When ReNi2Pd2Cu3 (P4mm) is calculated with PET-OMat-S (machine-learned potential), the enthalpy of formation is 0.08 eV per atom. When Sn3C4 (C2/m) is calculated with DFT (PBEsol), the enthalpy of formation is 0.95 eV per atom. We ran OFR2 on InGeP (P3m1) (remark: doubtful: it includes the strain energy of another functional's geometry) and found that its enthalpy of formation is -0.18 eV per atom. We ran PET-OMat-S (machine-learned potential) on Zr2FeIn (P4/mmm) and found that its enthalpy of formation is -0.23 eV per atom. When tantalum(IV) oxide (P-3m1) is calculated with HSE06+D3(BJ), the enthalpy of formation is -2.23 eV per atom. We ran SevenNet-l3i5 (machine-learned potential) on ScNiGa (P-62m) and found that its enthalpy of formation is -0.66 eV per atom. When Al8P3Sb5 (P3m1) is calculated with PET-OMAD-S (machine-learned potential), the enthalpy of formation is -0.22 eV per atom. When zirconium monosilicide (Cmmm) is calculated with PET-OMat-S (machine-learned potential), the enthalpy of formation is -0.56 eV per atom. Measurements on ZrSi (FeB type, Pnma) find a formation enthalpy of -37 kcal/mol (298 K). When GeSi2 (Cmcm) is calculated with DFT (PBEsol), the enthalpy of formation is 0.35 eV per atom. We ran HSE06 hybrid DFT on HgSnBi2 (I-42d) (remark: doubtful: it includes the strain energy of another functional's geometry) and found that its enthalpy of formation is 0.09 eV per atom. When Cu2HgHfS3Se (Cm) is calculated with PET-OMAD-S (machine-learned potential), the enthalpy of formation is -0.61 eV per atom. We ran mBEEF on Na2OsRuF12 (C2) (remark: doubtful: it includes the strain energy of another functional's geometry) and found that its enthalpy of formation is -2.26 eV per atom. When Co5Fe (Cmmm) is calculated with PET-OMat-S (machine-learned potential), the enthalpy of formation is 0.01 eV per atom. When MoCoNi2 (P4/mmm) is calculated with RPA@PBEsol (remark: doubtful: it includes the strain energy of another functional's geometry), the enthalpy of formation is 0.11 eV per atom. When CaLu2O4 (Fd-3m) is calculated with DFT (PBEsol), the enthalpy of formation is -3.42 eV per atom. When Rh3Ni5 (I-4m2) is calculated with PET-OMat-S (machine-learned potential), the enthalpy of formation is 0.04 eV per atom.